Calculated properties

| formula | space group | system | functional | remark | result |
|---|---|---|---|---|---|
| diffusion of the interstitial N in bulk tetragonal WSi2 | - | - | r2SCAN | this method missed its lab check | migration activation energy 0.89 eV |
| diffusion of the pair of substitutional Cu and a vacancy on Ni sites along the Σ7 (321)[-111] symmetric tilt grain boundary in CsCl-type NiAl | - | - | PBEsol | not checked against measurements | diffusion barrier along [1̄11] 2.08 eV; diffusion barrier along [14̄5] 2.11 eV; excess migration barrier over bulk for the easiest direction -0.59 eV; migration barrier in the easiest direction minus the bulk's, plus the segregation energy -0.92 eV |
| OsAl | Pm3̄m | vacancy-mediated migration of Sb, Os-site substitutional–vacancy pair, vacancy also on the Os site | PBEsol on r²SCAN geometries | not checked against measurements; an upper bound; activation energies built on it missed their lab check | activation energy for migration in three dimensions 3.23 eV; energy of the highest solute–vacancy exchange transition state above the lowest-energy solute–vacancy pair 1.39 eV |
| diffusion of the pair of substitutional C and a vacancy on Si sites along the (101) twin boundary in MnP-type NiSi | - | - | PBEsol | not checked against measurements | diffusion barrier along [010] 0.84 eV; diffusion barrier along [1̄01] 1.57 eV; excess migration barrier over bulk for the easiest direction -0.07 eV; migration barrier in the easiest direction minus the bulk's, plus the segregation energy -0.23 eV |
| HfC | Fm3̄m | Sb interstitial migration | RPBE on r²SCAN geometries | not checked against measurements | activation energy for migration in three dimensions 4.45 eV; solution energy at the highest saddle point, relative to bulk Sb 13.81 eV; energy of the true interstitial relative to the lowest-energy configuration, in which it occupies a host site 3.02 eV; interstitial migration energy Em along a path that never takes a substitutional site 1.43 eV |
| V₂AlC | P6₃/mmc | Mo interstitial migration | RPBE on r²SCAN geometries | not checked against measurements | Em in the (001) plane 0.74 eV; upper bound on the 3D migration barrier 5.42 eV; solution energy at the highest saddle point, relative to bulk Mo 4.99 eV |
| WC-type TaN | - | Ta-vacancy-assisted migration of Ta-site vanadium, path: the lowest for long-range travel within one plane | RPBE | not checked against measurements | migration barrier Em 3.27 eV; activation volume for migration (positive when the barrier increases with pressure) 3.4 Å^3; dE_m/dε for in-plane biaxial strain, (001) plane (ε > 0 in tension) -155 meV/%; min. dE_m/dε over orientations (uniaxial stress ∥ [100], tensile ε > 0) -110 meV/%; largest (most positive) strain coefficient of the migration energy among orientations, under uniaxial tension along [100] 56 meV/% |
| RuAl | Pm3̄m | vacancy-mediated migration of Ga, Ru-site substitutional–vacancy pair, vacancy also on the Ru site | RPBE on r²SCAN geometries | not checked against measurements; an upper bound; activation energies built on it missed their lab check | activation energy for migration in three dimensions 2.28 eV; energy of the highest solute–vacancy exchange transition state above the lowest-energy solute–vacancy pair 2.01 eV |
| Mo₃Al | Pm3̄n | vacancy-mediated migration of Sn, Mo-site substitutional–vacancy pair, vacancy also on the Mo site | RPBE on r²SCAN geometries | not checked against measurements; an upper bound; activation energies built on it missed their lab check | diffusion barrier along [010] 3.83 eV; upper bound on the 3D migration barrier 4.03 eV; energy of the highest solute–vacancy exchange transition state above the lowest-energy solute–vacancy pair 2.38 eV |
| diffusion of the pair of substitutional In and a vacancy on Al sites along the Σ3 (112)[1-10] symmetric tilt grain boundary in L12 Al3Sc | - | - | RPBE | not checked against measurements | diffusion barrier along [11̄0] 1.09 eV; diffusion barrier along [111̄] 1.12 eV; excess migration barrier over bulk for the easiest direction 0.10 eV; migration barrier in the easiest direction minus the bulk's, plus the segregation energy -0.26 eV |
| ScAl | Pm3̄m | vacancy-mediated migration of Ge, Al-site substitutional–vacancy pair, vacancy also on the Al site | optB86b-vdW on r²SCAN geometries | not checked against measurements; the whole cell distorts, so it may depend on the cell's size; an upper bound; activation energies built on it missed their lab check | activation energy for migration in three dimensions 2.53 eV; energy of the highest solute–vacancy exchange transition state above the lowest-energy solute–vacancy pair 2.02 eV |
| TiN | Fm3̄m | vacancy-mediated migration of Bi, N-site substitutional–vacancy pair, vacancy also on the N site | RPBE on r²SCAN geometries | not checked against measurements; activation energies built on it missed their lab check | activation energy for migration in three dimensions 2.61 eV; energy of the highest solute–vacancy exchange transition state above the lowest-energy solute–vacancy pair 1.85 eV |
| diffusion of the pair of substitutional B and a vacancy on Si sites in bulk NiSi2 | - | - | r2SCAN | this method missed its lab check | migration activation energy 1.55 eV |
| NbN | P6̄m2 | vacancy-mediated migration of Pt, Nb-site substitutional–vacancy pair, vacancy also on the Nb site | optB86b-vdW on r²SCAN geometries | not checked against measurements; activation energies built on it missed their lab check | Em in the (001) plane 3.12 eV; upper bound on the 3D migration barrier 3.71 eV; energy of the highest solute–vacancy exchange transition state above the lowest-energy solute–vacancy pair 2.72 eV |
| Ta₂AlC | P6₃/mmc | vacancy-mediated migration of Cd, Al-site substitutional–vacancy pair, vacancy also on the Al site | optB86b-vdW on r²SCAN geometries | not checked against measurements; activation energies built on it missed their lab check | Em in the (001) plane 0.67 eV; energy of the highest solute–vacancy exchange transition state above the lowest-energy solute–vacancy pair 0.57 eV |
| TiSi₂ | Cmcm | vacancy-mediated migration of Sc, substituting for Ti, with an Ti vacancy partner, cell setting a < c < b | PBEsol on r²SCAN geometries | not checked against measurements; an upper bound; activation energies built on it missed their lab check | diffusion barrier along [001] 5.05 eV; upper limit of the migration energy within the (010) plane 5.82 eV; upper bound on the 3D migration barrier 6.86 eV; energy of the highest solute–vacancy exchange transition state above the lowest-energy solute–vacancy pair 4.45 eV |
| MoC | P6̄m2 | vacancy-mediated migration of Pt, Mo-site substitutional–vacancy pair, vacancy also on the Mo site | optB86b-vdW on r²SCAN geometries | not checked against measurements; activation energies built on it missed their lab check | Em in the (001) plane 3.45 eV; upper bound on the 3D migration barrier 3.66 eV; energy of the highest solute–vacancy exchange transition state above the lowest-energy solute–vacancy pair 3.33 eV |
| rutile SnO₂ | - | Fe interstitial migration, path: the lowest for long-range travel along one line, charge +3 | PBEsol | not checked against measurements | migration barrier Em 0.11 eV; activation volume for migration (positive when the barrier increases with pressure) 1.9 Å^3 |
| diffusion of the interstitial C along the coincidence interface of Si-terminated CoSi2(111) with N-terminated WC-type TaN(0001) | - | 7:12 supercell match, relative rotation 10.9°, with the strain (-2.2% and -2.2%) applied to TaN | PBEsol | the same calculation in r2SCAN missed its lab check; an idealized interface; a lower structure may exist; the clean interface may be only metastable | diffusion barrier along [1̄01] 2.98 eV; diffusion barrier along [12̄1] 2.98 eV |
| diffusion of the pair of substitutional Cu and a vacancy on Al sites along the coincidence interface of Al3Sc(111) with Ti-terminated TiN(111) | - | matched at 1:4 surface cells, rotated by 0°, TiN strained by -3.4% and -3.4% | RPBE | the same calculation in r2SCAN missed its lab check; an idealized interface | diffusion barrier along [101̄] 1.03 eV; diffusion barrier along [1̄21̄] 1.03 eV; excess migration barrier over bulk for the easiest direction 0.02 eV; migration barrier in the easiest direction minus the bulk's, plus the segregation energy 0.48 eV |
| TiAlN₂ | I4₁/amd | vacancy-mediated migration of Sb, ordered-alloy cell, substitutional defect at N as a complex with a N monovacancy | r2SCAN | not checked against measurements; activation energies built on it missed their lab check | Em in the (001) plane 3.73 eV; upper bound on the 3D migration barrier 3.90 eV; energy of the highest solute–vacancy exchange transition state above the lowest-energy solute–vacancy pair 2.73 eV |
| diffusion of the interstitial C along the Σ5 (310)[001] symmetric tilt grain boundary in fluorite CoSi2 | - | - | RPBE | not checked against measurements | diffusion barrier along [001] 1.47 eV; diffusion barrier along [13̄0] 2.00 eV |
| Re | P63/mmc | In migration by the vacancy mechanism, on Re's site, paired with a vacancy of Re | r2SCAN | not checked against measurements | Em in the (001) plane 1.91 eV; upper bound on the 3D migration barrier 1.96 eV; energy of the highest solute–vacancy exchange transition state above the lowest-energy solute–vacancy pair 1.08 eV; impurity–vacancy binding energy (positive if attractive) 0.44 eV |
| ZrC | Fm3̄m | Rh interstitial migration | r2SCAN | not checked against measurements | activation energy for migration in three dimensions 1.40 eV; solution energy at the highest saddle point, relative to bulk Rh 7.73 eV; energy of the true interstitial relative to the lowest-energy configuration, in which it occupies a host site 0.82 eV; interstitial migration energy Em along a path that never takes a substitutional site 0.58 eV |